DFT results

| crystal | space group | system | lab value | method | remark | result |
|---|---|---|---|---|---|---|
| Mg2CdHgSe4 | P3m1 | (11-20) surface, 6.4 Å film | - | HSE06 | - | calculated lowest direct bandgap 2.662 eV |
| Cs2ThI6 | P-3m1 | - | - | HISS | - | calculated lowest direct bandgap 4.348 eV |
| silver astatide | F-43m | - | - | HSE06 | - | calculated lowest direct bandgap 1.480 eV |
| (001) thallium astatide surface | Fm-3m | 10.5 Å thick film | - | HISS | - | calculated lowest direct bandgap 2.689 eV |
| (11-20) Mg2Pb3S3Se2 surface | R-3m | 8.0 Å thick film | - | AM05 | - | calculated lowest direct bandgap 1.904 eV |
| Hf3PtS8 | P2/m | - | - | HSE12 | - | calculated lowest direct bandgap 2.276 eV; hole effective mass (harmonic mean over directions) 0.540 m_e |
| (11-20) MgPbSSe surface | P-6m2 | 3.9 Å thick film | - | HSE06@PBE | - | calculated lowest direct bandgap 2.754 eV |
| (001) trirutile-type Bi2MgO6 surface | - | 14.7 Å thick film | bulk Bi2MgO6 (P42/mnm): optical gap = 1.61 eV (diffuse reflectance) | LDA | doubtful: the gap is so narrow that the bands may be crossed or inverted | calculated lowest direct bandgap 0.112 eV |
| (010) As4Ga2In3Sb surface | Cm | 4.2 Å thick film | - | r2SCAN | - | calculated lowest direct bandgap 1.907 eV |
| (010) Ga2In3P3Sb2 surface | Cm | 6.3 Å thick film | - | r2SCAN | - | calculated lowest direct bandgap 0.899 eV |
| (10-10) CdPb3S2Se2 surface | R-3m | 3.6 Å thick film | - | HSE06 | - | calculated lowest direct bandgap 0.746 eV |
| (110) half-Heusler AsIrZr surface | - | 4.3 Å thick film | - | HSE12s | - | calculated lowest direct bandgap 0.484 eV |
| MgCd2HgTe4 | - | (11-20) film, about 9 Å thick | - | HSE06 | - | calculated lowest direct bandgap 2.120 eV |
| (110) FLa2NSe surface | C2/m | 11.4 Å thick film | - | HSE06 | - | calculated lowest direct bandgap 3.077 eV |
| (010) Br4CaLi2 surface | C2/m | 8.5 Å thick film | - | HSE06 | - | calculated lowest direct bandgap 5.385 eV |
| Ag2S5Sr2Zr | C2/m | - | - | HSE06 | - | calculated lowest direct bandgap 1.503 eV |
| (110) CdHg2Se2Te surface | Cmc2_1 | 19.8 Å thick film | - | HSE06 | - | calculated lowest direct bandgap 1.022 eV |
| (100) GaInSSe surface | Pmn2_1 | 5.8 Å thick film | - | LDA | - | calculated lowest direct bandgap 0.568 eV |
| (100) cadmium selenide surface | P4_2/mnm | 11.1 Å thick film | bulk CdSe (hexagonal, P63mc): band gap = 1.74 eV | HSE06 | - | calculated lowest direct bandgap 2.049 eV |
| Ba2Cu2O3 | - | (100) film, about 13 Å thick (on the ordered crystal's own axes), with Ca for the outermost Ba | - | rev-vdW-DF2 | - | calculated lowest direct bandgap 1.758 eV |
| (100) HgNaPS4 surface | I-4 | 9.5 Å thick film | - | HSE06 | doubtful: the cells may differ in a second way, such as a distortion that only some of them made, so their differences needn't come from the stated change | calculated lowest direct bandgap 3.552 eV |
| (11-20) AgBa2LiP2 surface | P-6m2 | 4.4 Å thick film | - | PBEsol | - | calculated lowest direct bandgap 0.681 eV |
| (100) Ag2AsSe3 surface | Imm2 | 9.1 Å thick film | - | PBEsol | - | calculated lowest direct bandgap 0.468 eV |
| scandium(III) selenide | R-3m | two-dimensional structure, number of layers: 1 | bulk Sc2Se3 (Fddd): band gap = 2.13 eV | LDA | - | calculated lowest direct bandgap 1.807 eV |